compound & symmetry & system & theory & remark & solution energy (Nb-rich, Li from bulk Li) [eV] & solution energy (N-rich, Li from bulk Li) [eV] \\
\hline
trigonal niobium subnitride & P-31m, no. 162 & lithium-on-niobium substitution (LiNb), rich limits set by the pure elements or spontaneous vacancies, ignoring other compounds & r2SCAN & not checked against measurements & 1.18 & -0.39 \\